Simulation summary

| Crystal | Symmetry | Theory | Remark | Result |
|---|---|---|---|---|
| FrRuCl2F4 | #2 | DFT (r2SCAN) | not the ground state; doubtful | hole conductivity effective mass (directional harmonic mean) 2.187 mₑ |
| FrGe2F5 | #139 | DFT (r2SCAN) | - | hole conductivity effective mass (directional harmonic mean) 0.600 mₑ |
| In4C2SSe | #82 | DFT-LDA | - | hole conductivity effective mass (directional harmonic mean) 0.145 mₑ |
| Ba2CaMgZn2Se6 | #12 | DFT-LDA | - | hole conductivity effective mass (directional harmonic mean) 0.407 mₑ |
| In5As4Sb | I-4m2 | rMGGAC | - | hole conductivity effective mass (directional harmonic mean) 0.162 mₑ |
| YAl2ScO6 | #1 | optB88-vdW | doubtful | hole conductivity effective mass (directional harmonic mean) 5.328 mₑ |
| CsMgAuSe2 | Cmme | AM05 | doubtful | hole conductivity effective mass (directional harmonic mean) 0.533 mₑ |
| Al2TeSe | #187 | rVV10 | - | hole conductivity effective mass (directional harmonic mean) 0.278 mₑ; Voigt–Reuss–Hill shear modulus 16.18 GPa; isotropic Young's modulus in the Voigt–Reuss–Hill (VRH) scheme 40.82 GPa; c11 77.09 GPa; c12 22.21 GPa |
| ScSb3Se4TeS | Pm | r2SCAN-L | - | hole conductivity effective mass (directional harmonic mean) 0.298 mₑ |
| SrAsH | P21/m | rSCAN | - | hole conductivity effective mass (directional harmonic mean) 0.285 mₑ |
| FrCs3Pt2H4 | #38 | DFT (PBEsol) | doubtful | hole conductivity effective mass (directional harmonic mean) 1.028 mₑ |
| NaPCO | R-3 | DFT (PBEsol) | - | hole conductivity effective mass (directional harmonic mean) 1.955 mₑ; Voigt–Reuss–Hill shear modulus 10.78 GPa; isotropic Young's modulus in the Voigt–Reuss–Hill (VRH) scheme 29.40 GPa; c11 53.17 GPa; c12 35.92 GPa |